Computed values

| Formula | Space group | Case | Method | Interatomic distance between F and the 4th nearest of the silicon atoms neighboring it or its starting position [angstrom] | Stretching constant k(F–Si) for the 4th nearest Si among atoms neighboring F or its starting site [eV/Å²] |
|---|---|---|---|---|---|
| 4H-carborundum | P63mc | F substitutional on C (F_C), polytype 4H, h site of the C sublattice, charge q = -1, relaxed geometry with off-site F | DFT (r2SCAN) | 2.50 | 1.4 |